DFT results

zirconium cobalt nickel antimonide (Zr2CoNiSb2) [P-4m2, #115]
functional: DFT (PBEsol)
bulk modulus B_0: 143 GPa

Al3Y3AgCuZn [P-6, #174]
functional: optB88-vdW
D(E) averaged from about 0.2 eV below to about 0.2 eV above E_F: 0.554 states/eV per atom

InCuTiCl6 [P312]
functional: PBEsol+DMFT
remark: doubtful: the run may have ended in a false, metastable or unconverged electronic or spin state
maximum dynamically screened moment of a d shell in the paramagnetic state: 0.357 μB
max. d-shell μ_inst: 1.398 μB

iron nickel antimonide (FeNi2Sb) [Fm-3m, #225]
functional: DFT (r2SCAN)
remark: not the ground state
magnetic moment: 0.9 μ_B/atom

Si3Ge4 [C2/m], at 4 GPa
functional: hybrid DFT (HSE06)
computed smallest direct gap: 1.527 eV

As3SeS2Cl3 [P1, #1], P1 order with 53% unlike pairs
functional: rVV10
computed band-gap energy: 1.5 eV

Au2MgSiSeTe3 [P1, #1]
functional: EV93
average electron effective mass: 0.77 m_0

Au-Pd-In compound AuPd4In [Cmmm, #65]
functional: PET-OMat-S (machine-learned potential)
lowest optical phonon frequency at Γ (imaginary shown as negative): 86.65 cm-1

C4H6O2S2 [P-1, #2], at 1.5 GPa
functional: HSE06+D3
computed band-gap energy: 3.7 eV

tungsten nitride (WN) [P63mc, #186], +1.6% biaxial strain in the (0001) plane, other dimensions held
functional: SCAN
D(E) averaged from about 0.4 eV below to about 0.4 eV above E_F: 0.356 states/eV per atom

ZnBi2O6 [C2/m]
functional: DFT (PBEsol)
cell volume per atom: 13 A^3/atom

CH7Ga3O [P-1, #2], at 1.5 GPa
functional: HSE06+D3(BJ)
cell volume per atom: 12 A^3/atom

Nb-Pt compound NbPt [P4/nmm, #129]
functional: SevenNet-l3i5 (machine-learned potential)
formation enthalpy: -0.5 eV per atom

NiCu5 [Cmmm]
functional: vdW-DF2
computed band-gap energy: 0.0 eV

C6H7NO3 [P21/m], at 6 GPa
functional: rVV10
remark: doubtful
harmonic mean of the directional hole effective masses: 1.798 m_0

wolframite-type GaNbO4
functional: B3LYP
computed band-gap energy: 5.0 eV